Sn4In2CuAu (P3m1); BLYP (remark: doubtful); electronic DOS in a window of about ±0.2 eV centered on the Fermi energy: 0.387 states/eV per atom
ZnPd2Ag (Fm-3m); LDA; electronic DOS in a window of about ±0.2 eV centered on the Fermi energy: 0.193 states/eV per atom
Y6C2N (C2/m); r²SCAN; electronic DOS in a window of about ±0.2 eV centered on the Fermi energy: 0.676 states/eV per atom
PbAuSb (F-43m); GGA-PBEsol; electronic DOS in a window of about ±0.2 eV centered on the Fermi energy: 0.311 states/eV per atom; average band velocity magnitude at E_F: 7.219 10⁵ m/s
Al4Ir5Hf (P4/mmm), +2.25% [001] uniaxial strain; TPSS; electronic DOS in a window of about ±0.2 eV centered on the Fermi energy: 0.221 states/eV per atom; strain-induced change in total energy: 5.531 meV per atom; tension-positive uniaxial stress: 5.632 GPa
Co2Ir3Mo (P-6m2); LAK; electronic DOS in a window of about ±0.2 eV centered on the Fermi energy: 0.545 states/eV per atom; spin polarization near E_F: -28.92 %; maximum site-projected spin moment: 2.131 μB
Sc3NiZn2 (P-3m1); SCAN; electronic DOS in a window of about ±0.2 eV centered on the Fermi energy: 0.636 states/eV per atom
tetragonal WB, under biaxial strain of +0.5% in the (110) plane; GGA-PBEsol; electronic DOS in a window of about ±0.2 eV centered on the Fermi energy: 0.301 states/eV per atom; strain-induced change in total energy: 1.167 meV per atom; ⟨σ_∥⟩ (tension positive): 3.745 GPa
infinite-layer SrCuO2 (P4/mmm); LDA; electronic DOS in a window of about ±0.2 eV centered on the Fermi energy: 0.185 states/eV per atom; average band velocity magnitude at E_F: 6.561 10⁵ m/s
Bi2NiLa (P4/nmm), lattice fixed to that of LaNiSb2; rMS-RPBEl; electronic DOS in a window of about ±0.2 eV centered on the Fermi energy: 0.646 states/eV per atom
BiSnCuSb (Pm); LDA; electronic DOS in a window of about ±0.2 eV centered on the Fermi energy: 0.348 states/eV per atom
AlRh2Ta (P4/mmm), -3% [110] uniaxial strain; r²SCAN; electronic DOS in a window of about ±0.2 eV centered on the Fermi energy: 0.463 states/eV per atom; average band velocity magnitude at E_F: 6.382 10⁵ m/s; strain-induced change in total energy: 9.653 meV per atom; tension-positive uniaxial stress: -7.001 GPa
MoZr2Mg (P4/mmm), +0.75% [001] uniaxial strain; r²SCAN; electronic DOS in a window of about ±0.2 eV centered on the Fermi energy: 0.906 states/eV per atom; average band velocity magnitude at E_F: 3.290 10⁵ m/s; strain-induced change in total energy: 0.194 meV per atom; tension-positive uniaxial stress: 0.370 GPa
BaBiO3 (Pm-3m), at 6 GPa; WC; electronic DOS in a window of about ±0.2 eV centered on the Fermi energy: 0.159 states/eV per atom
GaIn4AsBi4 (R3m), lattice fixed to that of GaIn4AsSb4; r²SCAN; electronic DOS in a window of about ±0.2 eV centered on the Fermi energy: 0.106 states/eV per atom
Zr2GaB (R-3m), +1% biaxial strain in the (11-20) plane; optB88-vdW; electronic DOS in a window of about ±0.2 eV centered on the Fermi energy: 0.524 states/eV per atom; average band velocity magnitude at E_F: 4.195 10⁵ m/s
Ga2NiCoCa (P42/mmc), lattice fixed to that of CaCoNiSi2; v2-sregTM; electronic DOS in a window of about ±0.2 eV centered on the Fermi energy: 0.504 states/eV per atom
Mg3La3NiPd2 (P-62m), -1% biaxial strain in the (10-10) plane; r²SCAN; electronic DOS in a window of about ±0.2 eV centered on the Fermi energy: 0.727 states/eV per atom; strain-induced change in total energy: 1.150 meV per atom; ⟨σ_∥⟩ (tension positive): -0.792 GPa
Al6CuAg2 (Immm); r²SCAN; electronic DOS in a window of about ±0.2 eV centered on the Fermi energy: 0.282 states/eV per atom
TaCu (R-3m); AM05; electronic DOS in a window of about ±0.2 eV centered on the Fermi energy: 0.762 states/eV per atom; average band velocity magnitude at E_F: 5.396 10⁵ m/s
cubic CrCaO3; PBEsol+SOC (remark: not the ground state); electronic DOS in a window of about ±0.2 eV centered on the Fermi energy: 0.778 states/eV per atom; maximum site-projected spin moment: 1.622 μB; magnitude of the largest atomic orbital magnetic moment: 0.046 μB [experimental value: CrCaO3 (orthorhombic perovskite, Pnma): ordered moment = 1.09 μB (for Cr)]
CoNbSe2 (P-4m2), under biaxial strain of +3.6% in the (001) plane; vdW-DF-cx; electronic DOS in a window of about ±0.2 eV centered on the Fermi energy: 0.822 states/eV per atom; average band velocity magnitude at E_F: 1.611 10⁵ m/s; spin polarization near E_F: -2.27 %; maximum site-projected spin moment: 0.611 μB; strain-induced change in total energy: 25.01 meV per atom; ⟨σ_∥⟩ (tension positive): 4.941 GPa
Zr6SiSb2 (P-62m); WC; electronic DOS in a window of about ±0.2 eV centered on the Fermi energy: 0.454 states/eV per atom
Ni2Lu (Fd-3m), lattice fixed to that of ScNi2; r²SCAN; electronic DOS in a window of about ±0.2 eV centered on the Fermi energy: 0.523 states/eV per atom; maximum site-projected spin moment: 0.000 μB
AlAsS2 (P2/c), at 6 GPa; vdW-DF3-opt2; electronic DOS in a window of about ±0.2 eV centered on the Fermi energy: 0.157 states/eV per atom
Fe3Co3Cu4 (P3m1); vdW-DF2; electronic DOS in a window of about ±0.2 eV centered on the Fermi energy: 0.873 states/eV per atom; spin polarization near E_F: -38.05 %; maximum site-projected spin moment: 2.209 μB
SnHgSTe (P4/mmm); GGA-PBEsol; electronic DOS in a window of about ±0.2 eV centered on the Fermi energy: 0.254 states/eV per atom; average band velocity magnitude at E_F: 7.791 10⁵ m/s
Bi2CoBa (Cmcm); LDA; electronic DOS in a window of about ±0.2 eV centered on the Fermi energy: 0.735 states/eV per atom; spin polarization near E_F: -7.56 %; maximum site-projected spin moment: 0.205 μB
Zn4Cu2La3 (C2/m), [100]–[010] shear strain: +1.2%; r²SCAN+D3(BJ)-ATM; electronic DOS in a window of about ±0.2 eV centered on the Fermi energy: 0.768 states/eV per atom; strain-induced change in total energy: 0.202 meV per atom; shear component of the stress tensor: 0.248 GPa
CuAu7 (Cmmm); AM05; electronic DOS in a window of about ±0.2 eV centered on the Fermi energy: 0.270 states/eV per atom
V4FeAl2O (P-3m1); r²SCAN; electronic DOS in a window of about ±0.2 eV centered on the Fermi energy: 0.556 states/eV per atom
Y3ScGeBiS2 (Pm); HSE03; electronic DOS in a window of about ±0.2 eV centered on the Fermi energy: 0.260 states/eV per atom